When Re on Si's site at the Lomer edge dislocation in Si (space group Fd-3m) (Burgers vector 1/2⟨110⟩, line along ⟨110⟩, glide plane (001), core structure: 5/7 ring, one defect per 15.4 Å of line) is calculated with r2SCAN (remark: the crystal between the cell's cores is strongly sheared), the shortest interatomic distance to Re at the core in charge state -1 is 2.30 angstrom, the Löwdin Q(Re), core site, charge state -1 is 0.09 e, the distance r from the core center, most stable site, charge state -1 is 5.2 angstrom and the ΔV/V (Voronoi) of its most favorable site in the clean core (q = -1) is -0.7 %.